Calculated properties

crystal & space group & case & theory & remark & result \\
\hline
gaseous TiH2F2 & - & name: difluorodihydridotitanium & binary-encounter-Bethe (BEB) theory on G0W0 levels//ωB97X-D3(BJ) & not checked against measurements & 100 eV total electron ionisation (EI) cross-section 6.57 Å²; 200 eV total electron ionisation (EI) cross-section 5.77 Å²; 500 eV total electron ionisation (EI) cross-section 3.70 Å²; 1000 eV total electron ionisation (EI) cross-section 2.33 Å² \\
H_i in a-In-Ga-Zn-O (In:Ga:Zn = 5:1:3) & - & N = 168 atoms, sample 4 & HSE06 (relaxed in HSE06) + transition-state theory with r2SCAN prefactors & a learned potential made the glass; the activation energy is too high, to judge by measurements & defect diffusivity at 100 °C in charge state +1, as log10(D in cm²/s) -16.9; defect diffusivity at 200 °C in charge state +1, as log10(D in cm²/s) -14.0; defect diffusivity at 300 °C in charge state +1, as log10(D in cm²/s) -12.1; defect diffusivity at 400 °C in charge state +1, as log10(D in cm²/s) -10.8 \\
a-InZnO (In:Zn = 1:2) & - & O atom (neighbours Zn at 1.96 Å (which has 4 O), Zn at 1.98 Å (4 O), Zn at 2.01 Å (5 O), In at 2.12 Å (4 O); 3.17 Å from the defect) at an O vacancy with one H 2.0 Å away (charge 0; as H on metal; the missing O was bonded to 2 In and 2 Zn; the metals nearest to the vacant site are Zn at 1.9 Å, In at 2.0 Å, In at 2.2 Å, Zn at 3.0 Å and Zn at 3.3 Å) & LAK on r2SCAN geometries & not checked against measurements; a learned potential made the glass; it may ionize in a larger cell; this form is never the stable one in HSE06 & contact hyperfine parameter for O-17 -43.6 MHz; principal ¹⁷O hyperfine coupling constant of smallest magnitude -34.3 MHz; ¹⁷O hyperfine coupling A$_{yy}$ (intermediate-magnitude principal value) -34.5 MHz; largest-magnitude principal value of the ¹⁷O hyperfine tensor -62.0 MHz \\
free-standing (001) slab of polar orthorhombic (Pca21) Hf$_{0.5}$Zr$_{0.5}$O$_{2}$ with 6 cation layers & - & polar axis c, Hf and Zr in alternate planes, with 1 × (O replaced by N on the positive face and H⁺ added on the negative face) per 26 Å² cell & r2SCAN+rVV10 & not checked against measurements & mean d(N–cation) of interior N with 4 cation neighbours 2.11 Å; mean Bader charge on N with 4 cation neighbors, film interior -1.66 e \\
cubic zinc selenide & - & substitutional iron impurity at the zinc site, ground-state configuration in each charge state & DD-r2SCAN & not checked against measurements & V$_{rel}$ (q = 0) 2.1 Å^3; rate of change of formation energy with (001) in-plane biaxial tensile strain at charge 0 -7 meV/%; ∂E$_{form}$/∂ε for [110] uniaxial loading with free lateral relaxation, tensile strain positive, charge 0 -4 meV/% \\
Ru-doped Σ7 (321)[$\bar{1}$11] symmetric tilt grain boundary in fcc Rh & - & solute concentration at the boundary of 1 atom/0.81 nm² & RPBE & the same calculation in r2SCAN missed its lab check & energy change on moving the solute from a substitutional site in bulk Rh to the most stable segregation site -0.05 eV \\
4H-silicon carbide & P6$_{3}$mc, No. 186 & substitutional fluorine impurity at the carbon site adjacent to a carbon-on-silicon antisite, 4H polytype, charge +2, spin 1/2, on the hexagonal site of Si and the quasi-cubic site of C, about Cs symmetry, nucleus: F with 2 Si at 1.89 Å, part of the defect, 2.7 Å from the atom with the most spin & HSE06 & in a test radical the isotropic part was over 25% off the all-electron value & ¹⁹F isotropic hyperfine interaction A$_{iso}$ 456 MHz; ¹⁹F dipolar hyperfine coupling T (A∥ = A$_{iso}$ + 2T) 7.23 MHz \\
gallium phosphide & F$\bar{4}$3m, No. 216 & Cu_i at the P core of the Lomer edge dislocation, Burgers vector 1/2⟨110⟩, line along ⟨110⟩, glide plane (001), core structure: 5/7 ring, one defect per 15.4 Å of line & r2SCAN & not checked against measurements; the crystal between the cell's cores is strongly sheared & charge transition level ε(+1/0) in the bulk, relative to the VBM 1.69 eV; charge transition level ε(0/-1) in the bulk, relative to the VBM 1.70 eV \\
amorphous In-Ga-Zn oxide (In:Ga:Zn = 3:2:1) & - & O atom (bonded to 3 In and 1 Ga; 2.96 Å from the defect) at interstitial H (charge -1; as a hydroxyl; nearest metals Ga at 2.6 Å, In at 2.7 Å, In at 2.8 Å, In at 3.0 Å and In at 3.4 Å) & r2SCAN & not checked against measurements; a learned potential made the glass; it may ionize in a larger cell; metals trap two of the electrons, and in HSE06 such forms are almost never as stable as charge +1; without the cell's charged background, about 0.2 eV higher per unit of positive charge; with the core hole its sign may differ & initial-state contribution to the O 1s binding energy shift from the average over O atoms in the defect-free film 0.08 eV; initial-state contribution to the O 1s binding energy shift, referenced to the same atom with no defect present 0.04 eV \\
the gas-phase dissociation AlCl2(Me-amd) → AlCl2 + Me-amd & - & Me-amd: N,N'-dimethylacetamidinato & CCSD(T)//ωB97X-D3(BJ) & not checked against measurements & bond dissociation energy D_0 5.39 eV \\
bond-breaking step that turns adsorbed Hf(NH$_{2}$)Br$_{3}$ into adsorbed Hf(NH$_{2}$)Br$_{2}$ plus bromine adatom on Hf/N-terminated HfN(100) & - & - & rev-vdW-DF2 & this method puts whole depositions too far uphill & reaction energy with each species adsorbed separately 0.75 eV \\
β-gallium oxide & - & substitutional mercury impurity at the gallium site, charge +1, spin 1, on the Ga site with 6 O at a mean 2.00 Å, about Cs symmetry, nucleus: Ga with 4 O at 1.82 to 1.86 Å, 3.39 Å from the atom with the most spin, mean of 2 alike & HSE06 & the isotropic part lacks core polarization & gallium-69 hyperfine parameter along the principal axis of weakest coupling -17.3 MHz; middle principal value of A(⁶⁹Ga) by magnitude -19.9 MHz; ⁶⁹Ga principal hyperfine coupling constant (largest in magnitude) -20.4 MHz \\
bare Ti(0001) surface & - & ordered monolayer of the phosphonic acid C12H27O3P (R-PO(OH)2 → RPO3H* + ½ H2, R = dodecyl), molecular coverage 4.49 nm⁻², 1 per periodic cell & optB88-vdW on rev-vdW-DF2 geometries & not checked against measurements; r2SCAN+rVV10's magnetism here may be an artefact; noisy by about 0.05 eV & work function of the bare surface 4.58 eV \\
OH-terminated amorphous HfO$_{2}$ (6.7 OH nm⁻²) & - & reaction O-H* + AlMe2Cl → O-AlMeCl* + CH4 (first ligand exchange), cell area 1.19 nm² & r2SCAN+rVV10 & not checked against measurements; includes a rearrangement of the surface; one patch of a glass that a learned potential made; other bonds change too & adsorption energy E$_{ads}$ of the reactant (negative = exothermic) -2.25 eV \\
C on Si's site near the interface of SiO2 on 4H-SiC(1-100) & - & 0.3 Å into the 4H-SiC from interface 2, at a site bonded to 3 C + 1 O & HSE06 & one site in one model; this method missed its lab check & isotropic C$\bar{1}$3 hyperfine coupling of the atom with the largest spin density, charge state -1 143.4 MHz \\
Pt(111)/wz-Al$_{0.67}$Sc$_{0.33}$N(0001)/Pt(111) heterostructure under short-circuit conditions & - & 8 cation planes thick, ordered alloy with zigzag chains of the rarer cation, fcc Pt strained to fit the film, abrupt single-domain model, with Ru in place of the metal of the electrode's first plane at its top interface, polarized away from the top interface, planes counted from the interface that the polarization points away from & r2SCAN+rVV10 & not checked against measurements; an electrode reconstructed & DOS at the Fermi level in cation layer 7 0.0077 per eV per cation; DOS at the Fermi level in cation layer 8 0.015 per eV per cation \\
Ge(100)-(2×1) slab fully H-capped at the dimers, one H per dimer atom & - & etch step (*Ge)GeBr3 + Br(g) → *Ge• + GeBr4(g) (Br• breaking the last Ge-Ge back bond; once the site has reacted with 2 HBr), 1.28 nm² supercell & HSE06-D3(BJ)//r2SCAN+rVV10 & this method missed its lab check on barriers; a barrierless path may exist; a structure isn't fully relaxed; its electronic state is in doubt; semilocal DFT tends to lower or remove radicals' barriers & maximum energy climb along the path through desorption, from any state to a later one 0.71 eV \\
the reaction MoF5* + SiI3* → MoF4* + SiFI3* on Si-terminated Mo5Si3(110) & - & - & harmonic transition-state theory on rev-vdW-DF2 & this method missed its lab check on barriers & base-10 logarithm of the per-site forward rate constant in s⁻¹ at 200 °C and unit coverages 3.1; base-10 logarithm of the per-site forward rate constant in s⁻¹ at 300 °C and unit coverages 5.0; base-10 logarithm of the per-site forward rate constant in s⁻¹ at 400 °C and unit coverages 6.4 \\
the reaction Si3H8* → SiH3SiH2SiH2* + H* on Si-terminated NbSi2(10-12) precovered with 7.8 CH3O per nm² & - & 1.53 nm² cell & r2SCAN+rVV10//rev-vdW-DF2 & the same calculation in rev-vdW-DF2 missed its lab check on clean surfaces' barriers; the barrier may be too high, as the path starts above the reactants' lowest state; the surface itself rearranges; the layer rearranges into a higher form than its reference, and a lower one may exist; it binds differently on the clean surface & change in apparent activation energy relative to the clean surface, both measured from the gas phase 3.07 eV \\
Se-doped cubic BN (F-43m) with 3.12% of the N sites substituted (2.7×10²¹ cm⁻³) & - & periodic neutral impurities, r2SCAN lattice of the undoped host, spin-orbit coupling neglected & HSE06 on r2SCAN geometries & this method missed its lab check; the Fermi level is uncertain & Fermi level relative to the valence band maximum 5.980 eV \\
cubic yttrium oxide & - & yttrium vacancy adjacent to a substitutional nitrogen impurity at the oxygen site, charge -1, spin 1/2, on the Y site with 6 O at a mean 2.28 Å, about C1 symmetry, nucleus: O with 4 Y at 2.26 to 2.34 Å, 2.89 Å from the atom with the most spin & PBEsol on HSE06 geometries & this charge is never the stable one & isotropic ¹⁷O hyperfine constant A$_{iso}$ -5.58 MHz; ¹⁷O dipolar hyperfine coupling T (A∥ = a$_{iso}$ + 2T) -4.26 MHz; quadrupolar coupling constant χ of oxygen-17 -0.90 MHz; local spin population from Voronoi analysis 0.029 electrons \\
wurtzite GaN & P63mc & Sc on Ga's site next to a vacancy of Ga, charge 0, spin 3/2, about Cs symmetry, nucleus: Sc with 4 N at 1.99 to 2.11 Å, part of the defect, 4.63 Å from the atom with the most spin & r2SCAN on HSE06 geometries & - & local spin population from Voronoi analysis -0.001 electrons \\
gas-phase dissociation V(tBu)Cl3 → V(tBu)Cl2 + Cl & - & - & ωB97M-V//ωB97X-D3(BJ) & not checked against measurements & bond dissociation energy D_0 3.32 eV \\
LaAlO$_{3}$ in non-crystalline form & - & reaction Al-O + H2S → Al-SH + H-O of one molecule with one Al-O bond, for cleavage of one typical 1.78 Å bond between the Al under attack (bound to 4 O) and the departing O (bound to 2 Al and 2 La, at 95°, 100° and 135° to that bond) & r2SCAN+rVV10 & a learned potential made the glass; the molecule falls apart with no barrier & calculated zone-center band gap of the reacted supercell 3.46 eV \\